Calculated properties

[DFT-HSE06] diamond cubic Si in Fd-3m, As on Si's site next to As on Si's site, in its lowest form at each charge (remark: the pair may not be bound): change in formation energy at a hydrostatic volume change of -1.5% (charge +1, Fermi level at the valence band top) = 58 meV, change in formation energy at a hydrostatic volume change of +1.5% (charge +1, Fermi level at the valence band top) = -58 meV, change in formation energy at -2% biaxial strain in the (001) plane in the most favourable orientation (charge +1, Fermi level at the valence band top) = 164 meV, change in formation energy at +2% biaxial strain in the (001) plane in the most favourable orientation (charge +1, Fermi level at the valence band top) = 45 meV, change in formation energy at -1% strain under uniaxial stress along [110] in the most favourable orientation (charge +1, Fermi level at the valence band top) = 64 meV, change in formation energy at +1% strain under uniaxial stress along [110] in the most favourable orientation (charge +1, Fermi level at the valence band top) = -21 meV
[DFT-HSE06] wurtzite GaN, Mn_Ga, in its lowest form at each charge (remark: not checked against measurements): change in formation energy at a hydrostatic volume change of -1.5% (charge -1, Fermi level at the valence band top) = 83 meV, change in formation energy at a hydrostatic volume change of +1.5% (charge -1, Fermi level at the valence band top) = -84 meV, change in formation energy at -2% biaxial strain in the (001) plane (charge -1, Fermi level at the valence band top) = 93 meV, change in formation energy at +2% biaxial strain in the (001) plane (charge -1, Fermi level at the valence band top) = -269 meV, change in formation energy at -1% strain under uniaxial stress along [100] in the most favourable orientation (charge -1, Fermi level at the valence band top) = -20 meV, change in formation energy at +1% strain under uniaxial stress along [100] in the most favourable orientation (charge -1, Fermi level at the valence band top) = -58 meV
[DFT-HSE06] 4H-SiC in P63mc, Mg on Si's site, in its lowest form at each charge (remark: not checked against measurements): change in formation energy at a hydrostatic volume change of -1.5% (charge -2, Fermi level at the valence band top) = 176 meV, change in formation energy at a hydrostatic volume change of +1.5% (charge -2, Fermi level at the valence band top) = -176 meV, change in formation energy at -2% biaxial strain in the (001) plane (charge -2, Fermi level at the valence band top) = 283 meV, change in formation energy at +2% biaxial strain in the (001) plane (charge -2, Fermi level at the valence band top) = -652 meV, change in formation energy at -1% strain under uniaxial stress along [100] in the most favourable orientation (charge -2, Fermi level at the valence band top) = -48 meV, change in formation energy at +1% strain under uniaxial stress along [100] in the most favourable orientation (charge -2, Fermi level at the valence band top) = -166 meV
[DFT-HSE06] hexagonal La2O3, O_i, in its lowest form at each charge (remark: not checked against measurements): change in formation energy at a hydrostatic volume change of -1.5% (charge 0) = 164 meV, change in formation energy at a hydrostatic volume change of +1.5% (charge 0) = -157 meV, change in formation energy at -2% biaxial strain in the (001) plane (charge 0) = 193 meV, change in formation energy at +2% biaxial strain in the (001) plane (charge 0) = -202 meV, change in formation energy at -1% strain under uniaxial stress along [100] in the most favourable orientation (charge 0) = 0 meV, change in formation energy at +1% strain under uniaxial stress along [100] in the most favourable orientation (charge 0) = -52 meV
[DFT-HSE06] bixbyite In2O3, F_O–N_O center, in its lowest form at each charge (remark: not checked against measurements): change in formation energy at a hydrostatic volume change of -1.5% (charge 0) = 67 meV, change in formation energy at a hydrostatic volume change of +1.5% (charge 0) = -67 meV, change in formation energy at -2% biaxial strain in the (001) plane in the most favourable orientation (charge 0) = 70 meV, change in formation energy at +2% biaxial strain in the (001) plane in the most favourable orientation (charge 0) = -119 meV, change in formation energy at -1% strain under uniaxial stress along [110] in the most favourable orientation (charge 0) = 2 meV, change in formation energy at +1% strain under uniaxial stress along [110] in the most favourable orientation (charge 0) = -25 meV
[DFT-HSE06] cubic Y2O3, F_O–N_O center, in its lowest form at each charge (remark: the pair may not be bound; the supercell may bias an open shell's anisotropy; not checked against measurements): change in formation energy at a hydrostatic volume change of -1.5% (charge +3, Fermi level at the valence band top) = 110 meV, change in formation energy at a hydrostatic volume change of +1.5% (charge +3, Fermi level at the valence band top) = -116 meV, change in formation energy at -2% biaxial strain in the (001) plane in the most favourable orientation (charge +3, Fermi level at the valence band top) = 6 meV, change in formation energy at +2% biaxial strain in the (001) plane in the most favourable orientation (charge +3, Fermi level at the valence band top) = -123 meV, change in formation energy at -1% strain under uniaxial stress along [110] in the most favourable orientation (charge +3, Fermi level at the valence band top) = -29 meV, change in formation energy at +1% strain under uniaxial stress along [110] in the most favourable orientation (charge +3, Fermi level at the valence band top) = -44 meV
[DFT-HSE06] monoclinic HfO2 in P21/c, monoclinic, Au_Hf, in its lowest form at each charge (remark: the supercell may bias an open shell's anisotropy; not checked against measurements): change in formation energy at a hydrostatic volume change of -1.5% (charge +2, Fermi level at the valence band top) = -4 meV, change in formation energy at a hydrostatic volume change of +1.5% (charge +2, Fermi level at the valence band top) = -40 meV, change in formation energy at -2% biaxial strain in the (001) plane (charge +2, Fermi level at the valence band top) = -283 meV, change in formation energy at +2% biaxial strain in the (001) plane (charge +2, Fermi level at the valence band top) = 77 meV, change in formation energy at -1% strain under uniaxial stress along [100] (charge +2, Fermi level at the valence band top) = -67 meV, change in formation energy at +1% strain under uniaxial stress along [100] (charge +2, Fermi level at the valence band top) = 56 meV
[DFT-HSE06] cubic Sc2O3 in Ia-3, interstitial H, in its lowest form at each charge (remark: not checked against measurements): change in formation energy at a hydrostatic volume change of -1.5% (charge -1, Fermi level at the valence band top) = 63 meV, change in formation energy at a hydrostatic volume change of +1.5% (charge -1, Fermi level at the valence band top) = -63 meV, change in formation energy at -2% biaxial strain in the (001) plane in the most favourable orientation (charge -1, Fermi level at the valence band top) = 47 meV, change in formation energy at +2% biaxial strain in the (001) plane in the most favourable orientation (charge -1, Fermi level at the valence band top) = -167 meV, change in formation energy at -1% strain under uniaxial stress along [110] in the most favourable orientation (charge -1, Fermi level at the valence band top) = -7 meV, change in formation energy at +1% strain under uniaxial stress along [110] in the most favourable orientation (charge -1, Fermi level at the valence band top) = -45 meV
[DFT-HSE06] cuprite (Cu2O), Cl_O–H_i center, in its lowest form at each charge (remark: the supercell may bias an open shell's anisotropy; not checked against measurements): change in formation energy at a hydrostatic volume change of -1.5% (charge -1, Fermi level at the valence band top) = 5 meV, change in formation energy at -2% biaxial strain in the (001) plane in the most favourable orientation (charge -1, Fermi level at the valence band top) = -81 meV, change in formation energy at -1% strain under uniaxial stress along [110] in the most favourable orientation (charge -1, Fermi level at the valence band top) = -74 meV, change in formation energy at +1% strain under uniaxial stress along [110] in the most favourable orientation (charge -1, Fermi level at the valence band top) = -59 meV
[DFT-HSE06] beta-Ga2O3 in C2/m, In on Ga's site, in its lowest form at each charge (remark: not checked against measurements): change in formation energy at a hydrostatic volume change of -1.5% (charge 0) = 146 meV, change in formation energy at a hydrostatic volume change of +1.5% (charge 0) = -143 meV, change in formation energy at -2% biaxial strain in the (001) plane (charge 0) = 293 meV, change in formation energy at +2% biaxial strain in the (001) plane (charge 0) = -294 meV, change in formation energy at -1% strain under uniaxial stress along [100] (charge 0) = 32 meV, change in formation energy at +1% strain under uniaxial stress along [100] (charge 0) = -32 meV
[DFT-PBEsol] B20 CoSi, As_Si (remark: a doubtful electronic state; not checked against measurements): change in formation energy at a hydrostatic volume change of -1.5% = 66 meV, change in formation energy at a hydrostatic volume change of +1.5% = -63 meV, change in formation energy at -2% biaxial strain in the (001) plane = 106 meV, change in formation energy at +2% biaxial strain in the (001) plane = -104 meV, change in formation energy at -1% strain under uniaxial stress along [100] = 19 meV, change in formation energy at +1% strain under uniaxial stress along [100] = -19 meV
[DFT-HSE06] Si2N2O in Cmc21, vacancy of N, in its lowest form at each charge (remark: not checked against measurements): change in formation energy at a hydrostatic volume change of -1.5% (charge +1, Fermi level at the valence band top) = -112 meV, change in formation energy at a hydrostatic volume change of +1.5% (charge +1, Fermi level at the valence band top) = 96 meV, change in formation energy at -2% biaxial strain in the (001) plane (charge +1, Fermi level at the valence band top) = -284 meV, change in formation energy at +2% biaxial strain in the (001) plane (charge +1, Fermi level at the valence band top) = 124 meV, change in formation energy at -1% strain under uniaxial stress along [100] (charge +1, Fermi level at the valence band top) = -43 meV, change in formation energy at +1% strain under uniaxial stress along [100] (charge +1, Fermi level at the valence band top) = 38 meV
[DFT-HSE06] corundum (Al2O3), Si_Al–V_Al center, in its lowest form at each charge (remark: not checked against measurements): change in formation energy at a hydrostatic volume change of -1.5% (charge -2, Fermi level at the valence band top) = 4 meV, change in formation energy at a hydrostatic volume change of +1.5% (charge -2, Fermi level at the valence band top) = -21 meV, change in formation energy at -2% biaxial strain in the (001) plane (charge -2, Fermi level at the valence band top) = -348 meV, change in formation energy at +2% biaxial strain in the (001) plane (charge -2, Fermi level at the valence band top) = -194 meV, change in formation energy at -1% strain under uniaxial stress along [100] in the most favourable orientation (charge -2, Fermi level at the valence band top) = -57 meV, change in formation energy at +1% strain under uniaxial stress along [100] in the most favourable orientation (charge -2, Fermi level at the valence band top) = -32 meV
[DFT-PBEsol] alpha-Ti, P_Ti (remark: this method missed its lab check): change in formation energy at a hydrostatic volume change of -1.5% = -108 meV, change in formation energy at a hydrostatic volume change of +1.5% = 105 meV, change in formation energy at -2% biaxial strain in the (001) plane = -182 meV, change in formation energy at +2% biaxial strain in the (001) plane = 117 meV, change in formation energy at -1% strain under uniaxial stress along [100] = -27 meV, change in formation energy at +1% strain under uniaxial stress along [100] = 18 meV
[DFT-HSE06] wurtzite AlN, Ge_Al–N_i center, in its lowest form at each charge (remark: not checked against measurements): change in formation energy at a hydrostatic volume change of -1.5% (charge -2, Fermi level at the valence band top) = 281 meV, change in formation energy at a hydrostatic volume change of +1.5% (charge -2, Fermi level at the valence band top) = -278 meV, change in formation energy at -2% biaxial strain in the (001) plane (charge -2, Fermi level at the valence band top) = 700 meV, change in formation energy at +2% biaxial strain in the (001) plane (charge -2, Fermi level at the valence band top) = -779 meV, change in formation energy at -1% strain under uniaxial stress along [100] in the most favourable orientation (charge -2, Fermi level at the valence band top) = 72 meV, change in formation energy at +1% strain under uniaxial stress along [100] in the most favourable orientation (charge -2, Fermi level at the valence band top) = -172 meV
[DFT-HSE06] β-Si3N4 in P63/m, hexagonal, Os_Si, in its lowest form at each charge (remark: not checked against measurements): change in formation energy at a hydrostatic volume change of -1.5% (charge 0) = 159 meV, change in formation energy at a hydrostatic volume change of +1.5% (charge 0) = -160 meV, change in formation energy at -2% biaxial strain in the (001) plane (charge 0) = 195 meV, change in formation energy at +2% biaxial strain in the (001) plane (charge 0) = -262 meV, change in formation energy at -1% strain under uniaxial stress along [100] in the most favourable orientation (charge 0) = -25 meV, change in formation energy at +1% strain under uniaxial stress along [100] in the most favourable orientation (charge 0) = -105 meV
[DFT-HSE06] MgO in Fm-3m, cubic, H_i–H_i center, in its lowest form at each charge (remark: not checked against measurements): change in formation energy at a hydrostatic volume change of -1.5% (charge 0) = 208 meV, change in formation energy at a hydrostatic volume change of +1.5% (charge 0) = -207 meV, change in formation energy at +2% biaxial strain in the (001) plane in the most favourable orientation (charge 0) = -422 meV, change in formation energy at -1% strain under uniaxial stress along [110] in the most favourable orientation (charge 0) = 62 meV, change in formation energy at +1% strain under uniaxial stress along [110] in the most favourable orientation (charge 0) = -122 meV
[DFT-PBEsol] bcc Mo, Au_Mo (remark: this method missed its lab check): change in formation energy at a hydrostatic volume change of -1.5% = 38 meV, change in formation energy at a hydrostatic volume change of +1.5% = -39 meV, change in formation energy at -2% biaxial strain in the (110) plane = 56 meV, change in formation energy at +2% biaxial strain in the (110) plane = -63 meV, change in formation energy at -1% strain under uniaxial stress along [100] = 4 meV, change in formation energy at +1% strain under uniaxial stress along [100] = -21 meV
[DFT-HSE06] zinc-blende SiGe, Ni_i, an ordered alloy, in its lowest form at each charge (remark: not checked against measurements): change in formation energy at a hydrostatic volume change of -1.5% (charge 0) = 44 meV, change in formation energy at a hydrostatic volume change of +1.5% (charge 0) = -42 meV, change in formation energy at -2% biaxial strain in the (001) plane in the most favourable orientation (charge 0) = 76 meV, change in formation energy at +2% biaxial strain in the (001) plane in the most favourable orientation (charge 0) = -72 meV, change in formation energy at -1% strain under uniaxial stress along [110] in the most favourable orientation (charge 0) = 11 meV, change in formation energy at +1% strain under uniaxial stress along [110] in the most favourable orientation (charge 0) = -26 meV
[DFT-PBEsol] Rh in Fm-3m, Cu on Rh's site (remark: this method missed its lab check): change in formation energy at a hydrostatic volume change of -1.5% = -44 meV, change in formation energy at a hydrostatic volume change of +1.5% = 38 meV, change in formation energy at -2% biaxial strain in the (111) plane = -116 meV, change in formation energy at +2% biaxial strain in the (111) plane = 49 meV, change in formation energy at -1% strain under uniaxial stress along [100] = -14 meV, change in formation energy at +1% strain under uniaxial stress along [100] = 7 meV
[DFT-HSE06] α-quartz SiO2 in P3221, C on Si's site next to a vacancy of O, in its lowest form at each charge (remark: depends on the cell's size; not checked against measurements): change in formation energy at a hydrostatic volume change of -1.5% (charge -2, Fermi level at the valence band top) = -41 meV, change in formation energy at a hydrostatic volume change of +1.5% (charge -2, Fermi level at the valence band top) = 50 meV, change in formation energy at -2% biaxial strain in the (001) plane (charge -2, Fermi level at the valence band top) = -40 meV, change in formation energy at +2% biaxial strain in the (001) plane (charge -2, Fermi level at the valence band top) = 132 meV, change in formation energy at -1% strain under uniaxial stress along [100] in the most favourable orientation (charge -2, Fermi level at the valence band top) = -59 meV, change in formation energy at +1% strain under uniaxial stress along [100] in the most favourable orientation (charge -2, Fermi level at the valence band top) = -65 meV
[DFT-PBEsol] alpha-W, V_W (remark: this method missed its lab check): change in formation energy at a hydrostatic volume change of -1.5% = -183 meV, change in formation energy at a hydrostatic volume change of +1.5% = 163 meV, change in formation energy at -2% biaxial strain in the (110) plane = -358 meV, change in formation energy at +2% biaxial strain in the (110) plane = 185 meV, change in formation energy at -1% strain under uniaxial stress along [100] = -61 meV, change in formation energy at +1% strain under uniaxial stress along [100] = 43 meV
[DFT-HSE06] InGaZnO4 in P2/m, monoclinic, Mn_Ga, with its cations ordered, in its lowest form at each charge (remark: the supercell may bias an open shell's anisotropy; not checked against measurements): change in formation energy at a hydrostatic volume change of -1.5% (charge -1, Fermi level at the valence band top) = 80 meV, change in formation energy at a hydrostatic volume change of +1.5% (charge -1, Fermi level at the valence band top) = -82 meV, change in formation energy at -2% biaxial strain in the (001) plane (charge -1, Fermi level at the valence band top) = 248 meV, change in formation energy at -1% strain under uniaxial stress along [100] (charge -1, Fermi level at the valence band top) = 14 meV, change in formation energy at +1% strain under uniaxial stress along [100] (charge -1, Fermi level at the valence band top) = -15 meV
[DFT-HSE06] zinc-blende InP in F-43m, interstitial H next to interstitial H, in its lowest form at each charge (remark: the pair may not be bound): change in formation energy at a hydrostatic volume change of -1.5% (charge +2, Fermi level at the valence band top) = 192 meV, change in formation energy at a hydrostatic volume change of +1.5% (charge +2, Fermi level at the valence band top) = -189 meV, change in formation energy at -2% biaxial strain in the (001) plane in the most favourable orientation (charge +2, Fermi level at the valence band top) = 312 meV, change in formation energy at +2% biaxial strain in the (001) plane in the most favourable orientation (charge +2, Fermi level at the valence band top) = -25 meV, change in formation energy at -1% strain under uniaxial stress along [110] in the most favourable orientation (charge +2, Fermi level at the valence band top) = 140 meV, change in formation energy at +1% strain under uniaxial stress along [110] in the most favourable orientation (charge +2, Fermi level at the valence band top) = -29 meV
[DFT-HSE06] diamond-cubic Ge, As_Ge–H_i center, in its lowest form at each charge: change in formation energy at a hydrostatic volume change of -1.5% (charge 0) = 42 meV, change in formation energy at a hydrostatic volume change of +1.5% (charge 0) = -42 meV, change in formation energy at -2% biaxial strain in the (001) plane in the most favourable orientation (charge 0) = 64 meV, change in formation energy at +2% biaxial strain in the (001) plane in the most favourable orientation (charge 0) = -81 meV, change in formation energy at -1% strain under uniaxial stress along [110] in the most favourable orientation (charge 0) = 3 meV, change in formation energy at +1% strain under uniaxial stress along [110] in the most favourable orientation (charge 0) = -34 meV
[DFT-HSE06] α-CaF2, Na_Ca, in its lowest form at each charge (remark: the supercell may bias an open shell's anisotropy; not checked against measurements): change in formation energy at a hydrostatic volume change of -1.5% (charge +1, Fermi level at the valence band top) = 48 meV, change in formation energy at a hydrostatic volume change of +1.5% (charge +1, Fermi level at the valence band top) = -54 meV, change in formation energy at -2% biaxial strain in the (001) plane in the most favourable orientation (charge +1, Fermi level at the valence band top) = 38 meV, change in formation energy at +2% biaxial strain in the (001) plane in the most favourable orientation (charge +1, Fermi level at the valence band top) = -70 meV, change in formation energy at -1% strain under uniaxial stress along [110] in the most favourable orientation (charge +1, Fermi level at the valence band top) = 5 meV, change in formation energy at +1% strain under uniaxial stress along [110] in the most favourable orientation (charge +1, Fermi level at the valence band top) = -7 meV
[DFT-HSE06] C in Fd-3m, interstitial C next to interstitial C, in its lowest form at each charge: change in formation energy at a hydrostatic volume change of -1.5% (charge -1, Fermi level at the valence band top) = 922 meV, change in formation energy at a hydrostatic volume change of +1.5% (charge -1, Fermi level at the valence band top) = -899 meV, change in formation energy at -2% biaxial strain in the (001) plane in the most favourable orientation (charge -1, Fermi level at the valence band top) = 1398 meV, change in formation energy at +2% biaxial strain in the (001) plane in the most favourable orientation (charge -1, Fermi level at the valence band top) = -2818 meV, change in formation energy at -1% strain under uniaxial stress along [110] in the most favourable orientation (charge -1, Fermi level at the valence band top) = 184 meV, change in formation energy at +1% strain under uniaxial stress along [110] in the most favourable orientation (charge -1, Fermi level at the valence band top) = -843 meV
[DFT-PBEsol] 3C-Ag, Sn_Ag (remark: this method missed its lab check): change in formation energy at a hydrostatic volume change of -1.5% = 70 meV, change in formation energy at a hydrostatic volume change of +1.5% = -66 meV, change in formation energy at -2% biaxial strain in the (111) plane = 108 meV, change in formation energy at +2% biaxial strain in the (111) plane = -84 meV, change in formation energy at -1% strain under uniaxial stress along [100] = 7 meV, change in formation energy at +1% strain under uniaxial stress along [100] = -8 meV
[RPBE] bcc Fe, Ti_Fe (remark: this method missed its lab check): change in formation energy at a hydrostatic volume change of -1.5% = 72 meV, change in formation energy at a hydrostatic volume change of +1.5% = -70 meV, change in formation energy at -2% biaxial strain in the (110) plane = 121 meV, change in formation energy at +2% biaxial strain in the (110) plane = -90 meV, change in formation energy at -1% strain under uniaxial stress along [100] = 15 meV, change in formation energy at +1% strain under uniaxial stress along [100] = -14 meV
[DFT-HSE06] rutile SnO2 in P42/mnm, Hf on Sn's site, in its lowest form at each charge (remark: not checked against measurements): change in formation energy at a hydrostatic volume change of -1.5% (charge 0) = 40 meV, change in formation energy at a hydrostatic volume change of +1.5% (charge 0) = -36 meV, change in formation energy at -2% biaxial strain in the (001) plane (charge 0) = 65 meV, change in formation energy at +2% biaxial strain in the (001) plane (charge 0) = -42 meV, change in formation energy at -1% strain under uniaxial stress along [100] (charge 0) = 6 meV, change in formation energy at +1% strain under uniaxial stress along [100] (charge 0) = -5 meV
[DFT-HSE06] zinc-blende AlAs in F-43m, C on As's site next to interstitial H, in its lowest form at each charge (remark: not checked against measurements): change in formation energy at a hydrostatic volume change of -1.5% (charge 0) = -100 meV, change in formation energy at a hydrostatic volume change of +1.5% (charge 0) = 93 meV, change in formation energy at -2% biaxial strain in the (001) plane in the most favourable orientation (charge 0) = -153 meV, change in formation energy at +2% biaxial strain in the (001) plane in the most favourable orientation (charge 0) = 119 meV, change in formation energy at -1% strain under uniaxial stress along [110] in the most favourable orientation (charge 0) = -58 meV, change in formation energy at +1% strain under uniaxial stress along [110] in the most favourable orientation (charge 0) = 4 meV
[DFT-PBEsol] B2 RuAl in Pm-3m, cubic, Ag_Ru (remark: not checked against measurements): change in formation energy at a hydrostatic volume change of -1.5% = 68 meV, change in formation energy at a hydrostatic volume change of +1.5% = -69 meV, change in formation energy at -2% biaxial strain in the (001) plane = 100 meV, change in formation energy at +2% biaxial strain in the (001) plane = -87 meV, change in formation energy at -1% strain under uniaxial stress along [100] = 17 meV, change in formation energy at +1% strain under uniaxial stress along [100] = -16 meV